Simulation summary

DFT (r2SCAN) gives CaAuSi3 (I4mm) a mass per unit volume of 5.77 g/cc, a formation energy ΔEcp relative to the most competing phases of 114 meV/atom, an E_coh per atom of 4.23 eV/atom and a N(EF) of 0.25 per eV per atom.
r2SCAN+rVV10 gives wurtzite InSb a mass per unit volume of 5.67 g/cc, a formation energy ΔEcp relative to the most competing phases of 9 meV/atom and an E_coh per atom of 2.91 eV/atom. As measured, InSb (F-43m) has a density of 5.789 g/cm³ (single crystal, 293 K). As measured, InSb (zincblende, F-43m) has a cohesive energy of 538 kJ/mol (298 K, atomization enthalpy from thermochemical data).
DFT (r2SCAN) predicts that Sc₆O₅N (P4/mmm) has a mass per unit volume of 4.56 g/cc, a formation energy ΔEcp relative to the most competing phases of 66 meV/atom, an E_coh per atom of 6.60 eV/atom and a N(EF) of 0.35 per eV per atom.
r2SCAN+D4 gives GeS₂ (P4₂/nmc) a mass per unit volume of 3.39 g/cc and a formation energy ΔEcp relative to the most competing phases of 29 meV/atom. In experiments on GeS2 (phase not stated), the density is 2.94 g/cm³ (287 K).
r2SCAN+rVV10 predicts that MgSc2S4 (Fd-3m) has a mass per unit volume of 2.68 g/cc, a formation energy ΔEcp relative to the most competing phases of -6 meV/atom and an E_coh per atom of 5.29 eV/atom.
DFT (r2SCAN) predicts that LaRh₃O₆ (Cmmm) has a mass per unit volume of 7.42 g/cc, a formation energy ΔEcp relative to the most competing phases of 70 meV/atom, an E_coh per atom of 5.30 eV/atom and a N(EF) of 0.25 per eV per atom.
DFT (r2SCAN) predicts that reidite (ZrSiO₄) (I4₁/a) has a mass per unit volume of 5.17 g/cc and a formation energy ΔEcp relative to the most competing phases of 71 meV/atom. Measurements on it find a density of 5.16 g/cm³ (reidite, scheelite type).
r2SCAN+rVV10 predicts that GeH (P-3m1) has a mass per unit volume of 3.57 g/cc, a formation energy ΔEcp relative to the most competing phases of 111 meV/atom and an E_coh per atom of 3.09 eV/atom.